Calculated properties

r²SCAN predicts that trigonal AlGa2Pt2 (space group P3m1, #156) has a density ρ of 11.43 g/cc, an energy above the convex hull of competing phases of 33 meV/atom, an E_coh of 4.92 eV/atom and a D(EF) of 0.17 per eV per atom.

r²SCAN predicts that rhombohedral Ga4Pt2Li (space group R-3m, #166) has a density ρ of 10.28 g/cc, an energy above the convex hull of competing phases of -18 meV/atom and a D(EF) of 0.32 per eV per atom.

r²SCAN gives orthorhombic HfY2N3 (space group Immm, #71) a density ρ of 8.22 g/cc, an energy above the convex hull of competing phases of 22 meV/atom, an E_coh of 6.79 eV/atom and a D(EF) of 0.18 per eV per atom.

r²SCAN predicts that sulvanite-type VCu3Te4 has a density ρ of 6.06 g/cc, an energy above the convex hull of competing phases of -49 meV/atom and an E_coh of 3.48 eV/atom.

r²SCAN gives cubic PbCoPa (space group F-43m, #216) a density ρ of 12.51 g/cc, an energy above the convex hull of competing phases of 30 meV/atom and an E_coh of 4.81 eV/atom.

r2SCAN+rVV10 predicts that hexagonal OsTi6Te2 (space group P-62m, #189) has a density ρ of 7.60 g/cc, an energy above the convex hull of competing phases of 109 meV/atom, an E_coh of 5.24 eV/atom and a D(EF) of 0.85 per eV per atom.

r²SCAN predicts that Sc2Pt6Zn11 (space group R-3m) has a density ρ of 11.29 g/cc, an energy above the convex hull of competing phases of 111 meV/atom, an E_coh of 3.62 eV/atom and a D(EF) of 0.38 per eV per atom.

r²SCAN gives rhombohedral C7N (space group R3m, #160) a density ρ of 2.31 g/cc, an energy above the convex hull of competing phases of 149 meV/atom, an E_coh of 7.11 eV/atom and a D(EF) of 0.22 per eV per atom.

r2SCAN+rVV10 predicts that monoclinic TiNa2Se3 (space group C2/m, #12) has a density ρ of 4.15 g/cc, an energy above the convex hull of competing phases of -23 meV/atom and an E_coh of 3.90 eV/atom.

Experiment gives Na2TiF6 (hexagonal, P-3m1) a density of 2.78 g/cm³. r²SCAN predicts that Na2TiF6 (space group R3) has a density ρ of 2.66 g/cc, an energy above the convex hull of competing phases of 30 meV/atom and an E_coh of 4.78 eV/atom.

Experiment gives CoSrO3 (Pm-3m) a density of 5.605 g/cm³ (perovskite, from unit-cell volume). r²SCAN gives perovskite CoSrO3 a density ρ of 5.89 g/cc, an energy above the convex hull of competing phases of 93 meV/atom, an E_coh of 4.93 eV/atom and a D(EF) of 0.53 per eV per atom.

r²SCAN gives tetragonal SnPd4ScYGe (space group P4/mmm, #123) a density ρ of 8.84 g/cc, an energy above the convex hull of competing phases of 80 meV/atom, an E_coh of 4.79 eV/atom and a D(EF) of 0.43 per eV per atom.